r²SCAN+rVV10 run on BrLuTe [Pmmn, No. 59] finished: electron m* (∥ b) = 0.67 m0, a-axis electron effective mass = 0.78 m0, electron effective mass m_e* along the c direction = 1.3 m0
r²SCAN run on F5Na2NbO [Cm, No. 8] finished: electron m* (∥ b) = 26 m0
r²SCAN+rVV10 run on Ag2BeCl4 [I-42m, No. 121] finished: ab-plane effective electron mass = 0.37 m0, electron effective mass m_e* along the c direction = 0.52 m0
r²SCAN+U run on Mn3O16Sn2Ti3 [Cm, No. 8] finished: electron m* (∥ b) = 2.3 m0, a-axis electron effective mass = 5.4 m0, m_e* (⊥ ab) = 13 m0
r²SCAN+rVV10 run on SiSe2 (silicon diselenide) [I4/mcm, No. 140] finished: ab-plane effective electron mass = 0.53 m0, electron effective mass m_e* along the c direction = 0.72 m0
r²SCAN+rVV10 run on Cs3H6KTl2 [P-3m1, No. 164] finished: ab-plane effective electron mass = 0.38 m0, electron effective mass m_e* along the c direction = 0.43 m0
r²SCAN run on KO3Ru [R-3, No. 148] finished: ab-plane effective electron mass = 31 m0, electron effective mass m_e* along the c direction = 12 m0
r²SCAN+rVV10 run on Na3BaSr2BiAs2 [Amm2] finished: a-axis electron effective mass = 0.14 m0, electron effective mass m_e* along the c direction = 0.22 m0, electron m* (∥ b) = 0.24 m0
r²SCAN+rVV10 run on Ag2Br8Pt [C2/m, No. 12] finished: electron effective mass m_e* at 22° to [101] = 0.62 m0, electron effective mass m_e* at 5° to [10−1] = 4.3 m0, electron m* (∥ b) = 5.8 m0
r²SCAN+rVV10 run on C12H8MnN4S2 [C2/c] finished: a-axis electron effective mass = 1.1 m0
r²SCAN+rVV10 run on C15H14BrNO [P-1, No. 2] finished: electron mass in a direction 16° away from the perpendicular to the b–c plane = 2.3 m0, effective mass m_n* for electrons 8° away from the c axis = 9.0 m0, electron effective mass at 16° from the normal to the ac plane = 14 m0
r²SCAN+U run on BaF6MnNa2 [R3, No. 146] finished: ab-plane effective electron mass = 0.58 m0, electron effective mass m_e* along the c direction = 0.52 m0
r²SCAN run on CdHf3O8Rb2 [R3m, No. 160] finished: ab-plane effective electron mass = 0.44 m0, electron effective mass m_e* along the c direction = 0.58 m0
r²SCAN+rVV10 run on LiMgPSe4 [I-4, No. 82] finished: ab-plane effective electron mass = 0.96 m0, electron effective mass m_e* along the c direction = 0.65 m0
r²SCAN+rVV10 run on V2SiTe4 [P21/c] finished: effective mass of electrons at an angle of 4° to the crystallographic a axis = 1.1 m0, m_e* at 4° from the ab-plane normal = 3.0 m0, electron m* (∥ b) = 4.7 m0
r²SCAN+U run on B2Ni5O10Zr [Pmc21, No. 26] finished: a-axis electron effective mass = 0.75 m0, electron effective mass m_e* along the c direction = 8.4 m0